Calculated properties

crystal & symmetry & method & maximum eigenvalue of the hole effective-mass tensor [m0] & splitting between the top two valence bands at the VBM [eV] & smallest splitting between the lowest and next conduction bands near the conduction band minimum [eV] & minimum VB1–VB2 splitting over states near the VBM [eV] & absolute CBM offset between spin channels [eV] & absolute VBM offset between spin channels [eV] \\
\hline
CdLiNaO2 & I2_12_12_1 & r2SCAN meta-GGA & 6.47 & 0.05 & 4.42 & 0.01 & 0.00 & 0.00 \\